We ran HSE06 hybrid DFT on a Fe substitutional on Nb in monoclinic LaNbO₄ (sublattice concentration 1/4) and found that its calculated energy separation between the highest filled and lowest empty states is 2.275 eV, its total spin moment ms of the cell is 3 Bohr magnetons and its maximum spin magnetic moment on a single atom is 2.426 Bohr magnetons.

We ran SCAN+rVV10 on VMo₆ (0001) (space group R-3m) (slab thickness = 12.6 Å) and found that its electron work function is 4.09 eV.

We ran SevenNet-0 (machine-learned potential) on VMn₂Al₅ (space group I4/mmm) (remark: doubtful: it relaxed to a cell whose proportions differ from the given one's by over 8%) and found that its C44 is 54.11 GPa, its Poisson's ratio from the Hill-averaged bulk and shear moduli is 0.396, its polycrystalline longitudinal elastic wave velocity vl is 5.869 km/s, its vt (polycrystal) is 2.437 km/s and its Debye temperature from elastic constants is 341.3 K.

When a sheet of Si₂Te (space group Cmcm) (number of layers: 1) is calculated with DFT-LDA, the calculated VBM–CBM gap is 0.00 eV.

When Zr₄CN₃ (11-20) (space group P-3m1) (slab thickness = 8.0 Å) is calculated with HISS (remark: doubtful: it includes the strain energy of another functional's geometry), the surface formation energy is 2.86 J/m^2.

We ran r2SCAN meta-GGA on the (11-20) surface of Ti4InGeN2 (space group P-6m2) (7.6 Å film) and found that its DOS near EF (about ±0.2 eV) is 0.530 states/eV per atom.

We ran PET-OMat-S (machine-learned potential) on MnAu₆Cd₂ (space group C2/m) (remark: not the ground state) and found that its polycrystalline shear modulus in the Voigt-Reuss-Hill approximation is 22.09 GPa, its aggregate Young's modulus Y (VRH) is 61.97 GPa, its highest phonon frequency at q = 0 for the cell used in the calculation is 149.3 cm^-1, its Poisson's ratio from the Hill-averaged bulk and shear moduli is 0.403, its polycrystalline longitudinal elastic wave velocity vl is 3.024 km/s and its vt (polycrystal) is 1.221 km/s.

When a (110) film of Mg₈La (≈14-Å-thick layer, film plane {100} in the underlying cubic frame, outermost Mg exchanged for Ca) is calculated with GGA-PBEsol, the average nearest-neighbor distance ⟨dNN⟩ is 3.169 Å, the out-of-plane distance between the outermost atoms is 12.44 Å and the distance from a substituted site to the nearest host atom in the film is 3.386 Å.

We ran rMS-RPBEl on Ge substituting for Si (site 2 of 3) in Y2RuIr3Si4 (space group P-4m2) (1 in 16) (remark: doubtful: it includes the strain energy of another functional's geometry) and found that its substitutional energy is 0.51 eV.

We ran r2SCAN meta-GGA on La₃NTeSe (110) (space group P2₁/m) (slab thickness = 11.4 Å) and found that its electron work function is 2.56 eV.

We ran vdW-DF3-opt1 on a neutral Si-on-Ge antisite (site 3 of 3) in Ge3Si11 (space group Cm) (28-atom cell) and found that its calculated largest energy gap near the Fermi level is 0.538 eV and its calculated energy separation between the highest filled and lowest empty states is 0.538 eV.

When Au₂CuSn₄ (space group C2/m) is calculated with HSE12, the DOS near EF (about ±0.2 eV) is 0.275 states/eV per atom.

We ran optB88-vdW on Sc₂ZrPd₃ (110) (space group P4/mmm) (slab thickness = 6.8 Å) (remark: doubtful: it includes the strain energy of another functional's geometry) and found that its surface formation energy is 1.52 J/m^2.

We ran r2SCAN+rVV10 on Cr₂Rh₃Pt₄ (001) (space group C2/m) (slab thickness = 15.3 Å) (remark: not the ground state; doubtful) and found that its electron work function is 4.73 eV.

When the (11-20) surface of LuTlS2 (space group R-3m) (5.8 Å film) is calculated with r2SCAN meta-GGA, the ionization energy is 4.48 eV.

When Au substituting for Ag (site 3 of 4) in Ag4Cu5 (space group P3m1) (6.25% Au) is calculated with r2SCAN meta-GGA, the DOS near EF (about ±0.4 eV) is 0.268 states/eV per atom.